compound & symmetry & case & functional & remark & result \\
\hline
Ga2S2Se & I41md & neutral Ga vacancy, 40-atom cell & DFT (r2SCAN) & - & total magnetization of the cell 1 μB; largest atomic spin magnetic moment 0.330 μB \\
PtBr$_2$I$_2$ & C2/m & point defect S$_\text{Br}$, sublattice concentration 1/10 & r²SCAN+D3(BJ) & - & total magnetization of the cell 1 μB; largest atomic spin magnetic moment 0.616 μB \\
NaAl11N12 & R3 & far pair & DFT (r2SCAN) & doubtful: the cell, or its vacuum, may be too small for this result & total magnetization of the cell 2 μB; defect–defect interaction energy (negative if attractive) -1.342 eV \\
In$_3$Al$_3$N$_4$P$_2$ & P1 & point defect Ge$_\text{P}$ (next to 4 Al), sublattice concentration 1/4 & r²SCAN+D3(BJ)-ATM & doubtful: the moment doesn't fit the electron count, so bands are partly filled on this k-mesh & total magnetization of the cell 0.562 μB; largest atomic spin magnetic moment 0.093 μB \\
CaPS$_3$ & - & point defect C$_\text{P}$ in a sheet, sublattice concentration 1/6 & DFT (PBEsol) & - & total magnetization of the cell 1 μB \\
YPd$_3$Se$_4$ & Pm-3n & neutral point defect O$_\text{i}$, 32-atom host supercell & r²SCAN-L & doubtful: the moment doesn't fit the electron count, so bands are partly filled on this k-mesh & total magnetization of the cell 0.589 μB; largest atomic spin magnetic moment 0.426 μB \\
SrTlSCl & R3m & neutral point defect V$_\text{Cl}$, 28-atom host supercell & rVV10 & doubtful: the moment doesn't fit the electron count, so bands are partly filled on this k-mesh & total magnetization of the cell 0.814 μB; largest atomic spin magnetic moment 0.026 μB \\
MgPb2SSe2 & P3m1 & neutral Pb-on-S antisite, 24-atom cell & r²SCAN+rVV10 & doubtful: the moment doesn't fit the electron count, so bands are partly filled on this k-mesh & total magnetization of the cell 1.889 μB; largest atomic spin magnetic moment 0.675 μB \\